Task: estimate the r2SCAN result for LaMn2GeSi (I4mm) (spins ferromagnetic).
Answer: net magnetization 0.85 Bohr magnetons per atom

Task: estimate the HSE06 result for IrRb$_{4}$S$_{4}$ (C2/m) (remark: not the ground state).
Answer: lowest optical-branch frequency at the BZ center (negative for an imaginary mode) 46.16 1/cm